| Crystal | Symmetry | System | Functional | Remark | Mean density of states in a window of roughly ±0.2 eV centred on EF [states/eV per atom] |
|---|---|---|---|---|---|
| CuSbF4 | Cmmm, #65 | pressurized to 12 GPa | DFT (LDA) | doubtful | 0.461 |
| Fe2ZrC | Fm-3m, #225 | at the lattice parameters of TiFe2C | DFT-PBEsol | doubtful | 0.080 |